DFT results

1. BaSrTiVO6 [Pmmm, orthorhombic]: PBE calculated band gap 0.0 eV
2. Y4O3S3 [Pm, monoclinic]: PBEsol0 calculated band gap 3.9 eV
3. quartz (silicon dioxide) [P3221, trigonal], (0001) slab, 9.2 Å thick film: HSE06@PBE calculated band gap 5.5 eV [measured: bulk SiO2 (quartz, P3121): band gap = 9.0 eV (approximate)]
4. MoSeTe [P-3m1, trigonal]: r2SCAN calculated band gap 0.6 eV